Compound	Space group	System	Method	Remark	Result
SnGeSiN4	P21/m	(010) surface, 6.3 Å film	r²SCAN+D3(BJ)	doubtful: it includes the strain energy of another functional's geometry	specific surface energy 2.14 J/m^2
B3 N1 P2 (100)	Imm2	6.0 Å slab	PBEsol	-	E_vac − E_VBM 5.58 eV
C1 Ge1 Sn2	R3m	-	LDA	-	electronic density of states near the Fermi level (within about 0.2 eV) 0.145 states/eV per atom; Hill-averaged shear modulus GH 42.13 GPa; Young's modulus E in the Hill approximation 107.2 GPa; C11 128.0 GPa; C12 49.97 GPa; C13 43.41 GPa
As2 In5 N1 P2	Cm	neutral In vacancy (site 5 of 5), 30-atom simulation cell	r2SCAN	-	mean radial displacement of the defect's first coordination shell (positive outward) -0.275 angstrom; maximum change in position of a host atom 0.404 angstrom
Al2 In1 Sb3 (112̄0)	P3m1	9.0 Å slab	PBE0@PBE	-	E_vac − E_CBM 3.43 eV
Al2 N1 P1	P3m1	Se substituting for P, doped with 11.1% selenium	PBE	-	calculated E_gap (HOMO-LUMO) 0.000 eV
ordered In₀.₂₅Ga₀.₇₅As₀.₅Sb₀.₅	P3m1	-	PET-MAD-S 1.6 (machine-learned potential)	-	compression modulus 52 GPa
ordered Na₀.₅Li₀.₅AlO₂ (010)	C2/m	7.1 Å slab	WC	doubtful: it includes the strain energy of another functional's geometry	specific surface energy 1.82 J/m^2
ZrTiN2	P4/mmm	(110) surface, 8.9 Å film	PET-MAD-S 1.6 (machine-learned potential)	-	specific surface energy 1.32 J/m^2
Mo6 N8 Ti1 V1	P3̄m1	-	MACE-MPA-0 (machine-learned potential)	-	compression modulus 379 GPa
ordered Ta₀.₅Nb₀.₅WSi₄	P1̄	-	AM05	-	electronic density of states near the Fermi level (within about 0.4 eV) 0.250 states/eV per atom
Mn1 Pt1 S4	P2/m	2D form, 2-layer slab	PBE	-	calculated energy gap 0.22 eV
dhcp palladium	P6₃/mmc	-	PBE	-	electronic density of states near the Fermi level (within about 0.2 eV) 2.131 states/eV per atom; average Fermi velocity 2.368 10⁵ m/s
PtCoO2	R-3m	(11-20) surface, 5.7 Å film	PBE	-	specific surface energy 1.53 J/m^2
Cu3 Pt1 (100)	P2/m	12.6 Å slab	LDA	-	work function φ 5.27 eV
Mo1 Pt1 Se6 Sn1	R3	-	HSEsol	-	calculated energy gap 0.00 eV